Calculated properties

With r²SCAN+rVV10//rev-vdW-DF2, we obtain for the reaction 4 HfCpCl3(g) + 1/2 H2(g) + 2 SiH4(g) → HfSi2(s) + 3 HfCl4(g) + 17/2 C2H2(g) + 3 CH4(g) (remark: this method missed its lab check, putting depositions too far uphill) an electronic energy of reaction of 18.84 eV, a Gibbs free energy of reaction at 200 °C and 1 bar partial pressure of each gas of 12.37 eV, a Gibbs free energy of reaction at 300 °C and 1 bar partial pressure of each gas of 11.09 eV and a Gibbs free energy of reaction at 400 °C and 1 bar partial pressure of each gas of 9.80 eV.
With RPBE//rev-vdW-DF2, we obtain for the reaction Ir(acac)(CO)2(g) + B2H6(g) → Ir(s) + 3/2 C2H4(g) + 4 CO(g) + 1/2 H2(g) + 2 BH3(g) (acac: acetylacetonate) (remark: this method missed its lab check, putting depositions too far uphill) an electronic energy of reaction of 6.07 eV, a Gibbs free energy of reaction at 200 °C and 1 bar partial pressure of each gas of 1.10 eV, a Gibbs free energy of reaction at 300 °C and 1 bar partial pressure of each gas of 0.20 eV and a Gibbs free energy of reaction at 400 °C and 1 bar partial pressure of each gas of -0.69 eV.
With rev-vdW-DF2, we obtain for the reaction 5 Mo(N(CH3)2)4(g) + 3 SiH4(g) → Mo5Si3(s) + 16 HN(CH3)2(g) + 4 CH3NCH2(g) (remark: this method missed its lab check, putting depositions too far uphill) an electronic energy of reaction of -6.97 eV, a Gibbs free energy of reaction at 200 °C and 1 bar partial pressure of each gas of -15.14 eV, a Gibbs free energy of reaction at 300 °C and 1 bar partial pressure of each gas of -16.97 eV and a Gibbs free energy of reaction at 400 °C and 1 bar partial pressure of each gas of -18.77 eV.
Calculations on the overall reaction MoBr4(g) + 6 Si2Cl6(g) = MoSi2(s) + 4 SiBrCl3(g) + 6 SiCl4(g) with optB88-vdW//rev-vdW-DF2 (remark: this method missed its lab check, putting depositions too far uphill) yield an electronic energy of reaction of -3.11 eV, a Gibbs free energy of reaction at 200 °C and 1 bar partial pressure of each gas of -4.70 eV, a Gibbs free energy of reaction at 300 °C and 1 bar partial pressure of each gas of -4.98 eV and a Gibbs free energy of reaction at 400 °C and 1 bar partial pressure of each gas of -5.26 eV.
Calculations on the reaction 1/2 [Cu(iPr-amd)]2(g) → Cu(s) + 1/2 HiPr-amd(g) + 1/2 CH3CH(CH3)NC(CH3)NC(CH3)CH3(g) (HiPr-amd: N,N'-diisopropylacetamidine, iPr-amd: N,N'-diisopropylacetamidinate) with r²SCAN+rVV10//rev-vdW-DF2 (remark: this method missed its lab check, putting depositions too far uphill) yield an electronic energy of reaction of -0.15 eV, a Gibbs free energy of reaction at 200 °C and 1 bar partial pressure of each gas of -0.72 eV, a Gibbs free energy of reaction at 300 °C and 1 bar partial pressure of each gas of -0.83 eV and a Gibbs free energy of reaction at 400 °C and 1 bar partial pressure of each gas of -0.95 eV.
Calculations on the reaction 21/4 ZrSi2(s) + ZrCpCl3(g) → 11/2 ZrSi(s) + 5 SiC(s) + 3/4 ZrCl4(g) + 5/2 H2(g) with rev-vdW-DF2 (remark: this method missed its lab check, putting depositions too far uphill) yield an electronic energy of reaction of -2.06 eV, a Gibbs free energy of reaction at 200 °C and 1 bar partial pressure of each gas of -3.41 eV, a Gibbs free energy of reaction at 300 °C and 1 bar partial pressure of each gas of -3.58 eV and a Gibbs free energy of reaction at 400 °C and 1 bar partial pressure of each gas of -3.75 eV.
Calculations on the overall reaction ZrCl4(g) + 6 Al(CH3)3(g) = ZrAl2(s) + 4 Al(CH3)2Cl(g) + 10 CH3(g) with RPBE//rev-vdW-DF2 (remark: this method missed its lab check, putting depositions too far uphill) yield an electronic energy of reaction of 15.99 eV, a Gibbs free energy of reaction at 200 °C and 1 bar partial pressure of each gas of 10.72 eV, a Gibbs free energy of reaction at 300 °C and 1 bar partial pressure of each gas of 9.79 eV and a Gibbs free energy of reaction at 400 °C and 1 bar partial pressure of each gas of 8.88 eV.
With RPBE//rev-vdW-DF2, we obtain for the reaction 2 Ni(CH2CHCH2)Cp(g) + 7 Al(CH3)3(g) + 17/2 H2(g) → Ni2Al3(s) + 2 Al(CH2CHCH2)(CH3)2(g) + 2 AlCp(g) + 17 CH4(g) (remark: this method missed its lab check, putting depositions too far uphill) an electronic energy of reaction of -14.46 eV, a Gibbs free energy of reaction at 200 °C and 1 bar partial pressure of each gas of -13.56 eV, a Gibbs free energy of reaction at 300 °C and 1 bar partial pressure of each gas of -13.66 eV and a Gibbs free energy of reaction at 400 °C and 1 bar partial pressure of each gas of -13.71 eV.